Calculated properties

| Formula | Symmetry | Method | Result |
|---|---|---|---|
| Ba2GeBiAs | P21/m | r2SCAN+rVV10 | imaginary part of the interband dielectric function at 0.5 eV 19; imaginary part of the interband dielectric function at 0.75 eV 14; imaginary part of the interband dielectric function at 1 eV 11; imaginary part of the interband dielectric function at 1.25 eV 8.5; imaginary part of the interband dielectric function at 1.5 eV 6.2; imaginary part of the interband dielectric function at 2 eV 8.4 |
| Sr2Pd4Zn3In | P-4m2 | DFT-r2SCAN | imaginary part of the interband dielectric function at 3 eV 7.0; imaginary part of the interband dielectric function at 5 eV 4.1 |
| fcc YH3 | - | DFT-r2SCAN | imaginary part of the interband dielectric function at 3 eV 11; imaginary part of the interband dielectric function at 5 eV 5.8 |
| EuNi2Si2 | I4/mmm | DFT-r2SCAN | imaginary part of the interband dielectric function at 3 eV 8.8; imaginary part of the interband dielectric function at 5 eV 7.4 |
| Ca6Ag5Ge | Cmmm | DFT-r2SCAN | imaginary part of the interband dielectric function at 3 eV 4.7; imaginary part of the interband dielectric function at 5 eV 3.7 |
| ScZr4P5 | I4/mmm | DFT-r2SCAN | imaginary part of the interband dielectric function at 3 eV 11; imaginary part of the interband dielectric function at 5 eV 9.6 |
| Pt8Zn | I4/mmm | DFT-r2SCAN | imaginary part of the interband dielectric function at 3 eV 12; imaginary part of the interband dielectric function at 5 eV 5.1 |
| AgTaS3 | Cmcm | DFT-r2SCAN | imaginary part of the interband dielectric function at 0.5 eV 2.4; imaginary part of the interband dielectric function at 0.75 eV 1.6; imaginary part of the interband dielectric function at 1 eV 2.8; imaginary part of the interband dielectric function at 1.25 eV 2.9; imaginary part of the interband dielectric function at 1.5 eV 3.2; imaginary part of the interband dielectric function at 2 eV 5.1 |
| Zr6IrC4 | Cmcm | DFT-r2SCAN | imaginary part of the interband dielectric function at 0.5 eV 74; imaginary part of the interband dielectric function at 0.75 eV 50; imaginary part of the interband dielectric function at 1 eV 39; imaginary part of the interband dielectric function at 1.25 eV 26; imaginary part of the interband dielectric function at 1.5 eV 23; imaginary part of the interband dielectric function at 2 eV 13 |
| La2In3Ge3 | Pmmm | DFT-r2SCAN | imaginary part of the interband dielectric function at 0.5 eV 97; imaginary part of the interband dielectric function at 0.75 eV 55; imaginary part of the interband dielectric function at 1 eV 43; imaginary part of the interband dielectric function at 1.25 eV 36; imaginary part of the interband dielectric function at 1.5 eV 29; imaginary part of the interband dielectric function at 2 eV 19 |
| Ni2Ga2Ge | P-3m1 | DFT-r2SCAN | imaginary part of the interband dielectric function at 3 eV 13; imaginary part of the interband dielectric function at 5 eV 13 |
| Hg2TeSe | I-42d | r2SCAN+rVV10 | imaginary part of the interband dielectric function at 3 eV 7.0; imaginary part of the interband dielectric function at 5 eV 8.7 |
| V3W2Mo | Cmmm | DFT-r2SCAN | imaginary part of the interband dielectric function at 3 eV 19; imaginary part of the interband dielectric function at 5 eV 18 |
| Rh3Zn2Ga | P4/mmm | DFT-r2SCAN | imaginary part of the interband dielectric function at 3 eV 12; imaginary part of the interband dielectric function at 5 eV 4.5 |
| Mg4RhGa | I4/mcm | DFT-r2SCAN | imaginary part of the interband dielectric function at 3 eV 10; imaginary part of the interband dielectric function at 5 eV 3.6 |
| Pu5Si3 | I4/mcm | DFT-r2SCAN | imaginary part of the interband dielectric function at 3 eV 15; imaginary part of the interband dielectric function at 5 eV 8.3 |
| HfRh5As | P4/mmm | DFT-r2SCAN | imaginary part of the interband dielectric function at 3 eV 15; imaginary part of the interband dielectric function at 5 eV 12 |
| MgHfCo2 | P4/mmm | DFT-r2SCAN | imaginary part of the interband dielectric function at 0.5 eV 46; imaginary part of the interband dielectric function at 0.75 eV 41; imaginary part of the interband dielectric function at 1 eV 38; imaginary part of the interband dielectric function at 1.25 eV 32; imaginary part of the interband dielectric function at 1.5 eV 27; imaginary part of the interband dielectric function at 2 eV 21 |
| BaPd4Ge | C2/m | DFT-r2SCAN | imaginary part of the interband dielectric function at 3 eV 11; imaginary part of the interband dielectric function at 5 eV 4.8 |
| Ir2CuInB | P4/mmm | DFT-r2SCAN | imaginary part of the interband dielectric function at 0.5 eV 3.3; imaginary part of the interband dielectric function at 0.75 eV 2.0; imaginary part of the interband dielectric function at 1 eV 4.6; imaginary part of the interband dielectric function at 1.25 eV 11; imaginary part of the interband dielectric function at 1.5 eV 14; imaginary part of the interband dielectric function at 2 eV 15 |
| ScMg2 | P6/mmm | DFT-r2SCAN | imaginary part of the interband dielectric function at 3 eV 5.3; imaginary part of the interband dielectric function at 5 eV 5.0 |
| MgTiCu4Al2 | P4/mmm | DFT-r2SCAN | imaginary part of the interband dielectric function at 0.5 eV 21; imaginary part of the interband dielectric function at 0.75 eV 28; imaginary part of the interband dielectric function at 1 eV 27; imaginary part of the interband dielectric function at 1.25 eV 27; imaginary part of the interband dielectric function at 1.5 eV 24; imaginary part of the interband dielectric function at 2 eV 17 |
| ScInAl | P-6m2 | DFT-r2SCAN | imaginary part of the interband dielectric function at 3 eV 19; imaginary part of the interband dielectric function at 5 eV 7.6 |
| Zr3TcZn2 | P4/mmm | DFT-r2SCAN | imaginary part of the interband dielectric function at 0.5 eV 37; imaginary part of the interband dielectric function at 0.75 eV 26; imaginary part of the interband dielectric function at 1 eV 29; imaginary part of the interband dielectric function at 1.25 eV 23; imaginary part of the interband dielectric function at 1.5 eV 24; imaginary part of the interband dielectric function at 2 eV 25 |